Calculated properties

Formula	Space group	System	Theory	Remark	Result	experiment
2H-NbLiS2	-	-	r2SCAN+rVV10	-	min ω_opt(Γ) 62 cm^-1; highest zone-centre phonon wavenumber with the longitudinal-optical (LO) correction 468 cm^-1	-
Nb2TaO3	P-62m, hexagonal	-	DFT-r2SCAN	-	Fermi velocity (RMS average) 3.90 10⁵ m/s	-
Sn2SrBa2O7	I4/mmm, tetragonal	-	r2SCAN with independent particles and HSE06's gap	-	electronic contribution to the relative permittivity at the independent-particle level 3.73; Abbe number 35.9; difference in optical absorption threshold between polarizations 0.02 eV; α at λ = 589 nm 0.00 per μm	-
cubic perovskite SrNbO3	Pm-3m	-	DFT-r2SCAN	-	transport spin polarisation Pt (negative for minority spin) 0.0 %; smallest unscreened plasma frequency for any polarisation direction 4.83 eV; maximum plasma frequency over all directions 4.83 eV; ρλ product 14.7 10⁻¹⁶ Ω m²; best-axis resistivity scaling figure of merit ρ0 × λ 14.7 10⁻¹⁶ Ω m²; resistivity–mean free path product along the least favorable axis 14.7 10⁻¹⁶ Ω m²	-
BeCaI4	I41/a, tetragonal	-	r2SCAN+rVV10	-	V/N 33 Å³ per atom	-
zinc-blende IrN	-	-	DFT-r2SCAN	-	V/N 12 Å³ per atom	-
ReRbO3	Pm-3m, cubic	-	anisotropic Eliashberg theory in PBEsol	-	Tc obtained by solving the anisotropic Eliashberg equations 0.0 K	-
NiF4	I41md, tetragonal	-	r2SCAN+U	-	V/N 11 Å³ per atom	-
ZrICl	P21/m, monoclinic	-	a calculation of effective masses (r2SCAN on HSE06+D3's structure, without spin-orbit coupling)	-	effective hole mass mh* along the direction of smallest mass 0.59 m0; mh* along the heaviest direction 1.50 m0; hole DOS mass 1.38 m0; splitting between the top two valence bands at the VBM 0.77 eV; minimum VB1–VB2 splitting over states near the VBM 0.60 eV	-
SnCaGeO5	C2/c, monoclinic	-	DFT-HSE06	-	net magnetic moment μ 0.0 μB per atom	-
MgGa2	Cmcm	-	PBEsol with the coupling to phonons	-	electronic specific heat coefficient γ 5.11 mJ/(mol K²)	-
BiBaNa	P-62m, hexagonal	-	r2SCAN+rVV10	-	frequency of the highest optical mode at q = 0 neglecting LO–TO splitting 173 cm^-1; wavenumber of the most intense infrared absorption band 78 cm^-1; relative contribution of the strongest band to the total infrared intensity 34 %; integrated molar absorption coefficient of the strongest IR line 133 km/mol per formula unit; total IR intensity per unit volume 3.60 km/mol per Å³	-
Al7LiSi2N10	Pca21, orthorhombic	-	DFT-r2SCAN	-	electron effective mass for density of states calculations 0.52 m0; m*e along the lightest axis 0.34 m0; heaviest principal electron mass 10.24 m0; interband spacing to the next-higher band at the electron band edge 0.40 eV; hole DOS mass 3.37 m0; effective hole mass mh* along the direction of smallest mass 1.07 m0	-
CoSrO2	Fmmm, orthorhombic	-	DFT-r2SCAN	the magnetic order is undecided	largest local moment 2.27 μB; net magnetization 0.00 T; energy gain of the FM state over the most stable alternative spin configuration 0.0 meV per magnetic atom	-
Pb2LiNaF6	R3, rhombohedral	-	r2SCAN, at 0 K, by one route	-	spontaneous polarization 48.9 μC/cm2	-
Al4Pd3Ru	Im-3m, cubic	-	PBEsol, Reuss's bound at 300 K	-	Reuss lower bound on the bulk modulus at room temperature from GGA-PBEsol 174.9 GPa	-
CoRbCsH5	Amm2, orthorhombic	-	DFT-r2SCAN	-	heat of formation -0.2 eV per atom	-
α-UNa2O4	-	-	DFT-r2SCAN	-	calculated density 5.97 g cm⁻³	UNa2O4 (phase not stated): density = 5.51 g/cm³
GeF2	Ama2, orthorhombic	no spin	DFT-r2SCAN	-	heat of formation -2.1 eV per atom	GeF2 (P212121): formation enthalpy = -157.35 kcal/mol, or -2.2745 eV/atom (298 K)
perovskite PdCaH3	-	-	DFT-r2SCAN	-	V/N 10 Å³ per atom	-
Sn2In4CdCa	P4/mmm, tetragonal	-	DFT-r2SCAN	-	flat-surface solar absorptance 16 %; localized surface plasmon resonance quality factor −ε1/ε2 at 532 nm 1.74; reflectance at 532 nm 83 %; luminous transmittance in daylight (10 nm film) 14 %; polarization-dependent reflectance difference (532 nm) 6 points	-
Cs3PO2S2	Pnma, orthorhombic	-	r2SCAN+rVV10	-	calculated density 3.91 g cm⁻³; energy relative to the most stable decomposition products 23 meV per atom; cohesive energy (E_coh) 4.05 eV per atom	-
SnCs2O3	Cmcm, orthorhombic	-	r2SCAN, of the electrons alone, at long wavelengths	-	RI 1.826; optical birefringence 0.063	-
Na2F	R-3m, rhombohedral	-	r2SCAN+rVV10	-	V/N 19 Å³ per atom	-
L12 Pt3Mn	-	-	DFT-r2SCAN	-	spin polarisation P of the electric current 23 %; smallest unscreened plasma frequency for any polarisation direction 6.06 eV; maximum plasma frequency over all directions 6.06 eV; ρλ product 7.9 10⁻¹⁶ Ω m²; best-axis resistivity scaling figure of merit ρ0 × λ 7.9 10⁻¹⁶ Ω m²; resistivity–mean free path product along the least favorable axis 7.9 10⁻¹⁶ Ω m²	-
Hf4N3Cl2	R3m, rhombohedral	-	r2SCAN+rVV10	-	V/N 15 Å³ per atom	-
SnZr2C MAX phase	-	-	r2SCAN+rVV10	-	heat of formation -0.9 eV per atom	-
beta-ZrNI	-	-	r2SCAN+rVV10	-	calculated density 6.10 g cm⁻³; energy relative to the most stable decomposition products 14 meV per atom; cohesive energy (E_coh) 5.73 eV per atom	ZrNI (FeOCl type, Pmmn): density = 5.31 g/cm³ (X-ray density, X-ray powder diffraction)
ZnCuPt2	Fm-3m, cubic	-	DFT-PBEsol	-	computed bandgap energy 0.0 eV	-
NaK2H3	P-3m1, trigonal	-	the Bethe-Salpeter equation (on r2SCAN's bands)	-	BSE-calculated electron–hole binding energy of the lowest-lying spin-singlet exciton 1.052 eV; energy of the first bright exciton relative to the lowest singlet exciton 0.000 meV; total oscillator strength of the lowest bright exciton 8.85 per nm³; first bright exciton's oscillator strength in its most strongly absorbed polarisation 13.3 per nm³; energy of the lowest singlet exciton relative to the lowest triplet 380.4 meV	-
W4TaLu	F-43m, cubic	-	DFT-PBEsol	-	logarithmic average phonon frequency ω_log 16.5 meV; λ × mean-squared phonon energy 65 meV²	-
SnNb3CsSb4	P6/mmm, hexagonal	-	DFT-r2SCAN	-	V/N 31 Å³ per atom	-